Computed values

Within DFT-PBEsol, Ga2AlAs3 (P3m1) is found to have a density ρ of 4.766 g cm⁻³, a mean nearest-neighbour distance of 2.450 angstrom, a cell parameter a of 3.994 angstrom, a length of lattice vector c of 19.73 angstrom and a mean As-site bond distance (CN = 4) of 2.453 angstrom.
Within DFT-r2SCAN, Al3Nb3C4 (No. 156) is found to have a density ρ of 5.390 g cm⁻³, a mean nearest-neighbour distance of 2.108 angstrom, a cell parameter a of 3.120 angstrom, a length of lattice vector c of 14.90 angstrom and an Al-site bond distance averaged over the first neighbor shell of 2.159 angstrom.
ZrCu (Pm-3m) (-1.5% biaxial strain in the (001) plane) was studied in DFT-r2SCAN, where its density ρ equals 7.490 g cm⁻³, its mean nearest-neighbour distance equals 2.815 angstrom, its shortest bond length from Zr to its first coordination sphere equals 2.815 angstrom, its longest Zr–neighbour distance in the first coordination sphere equals 2.815 angstrom and its lattice strain perpendicular to the (001) planes equals 2.565 %. When unstrained ZrCu (amorphous, metallic glass) is measured, the density is 7.33 g/cm³.
Within DFT-PBEsol, rock-salt nickel oxide (remark: not the ground state) is found to have a density ρ of 7.133 g cm⁻³, a mean nearest-neighbour distance of 2.056 angstrom, a cell parameter a of 4.112 angstrom and a mean Ni-site bond distance (CN = 6) of 2.056 angstrom. When it is measured, the density is 6.8 g/cm³ (crystallised) and a = 4.18 Å.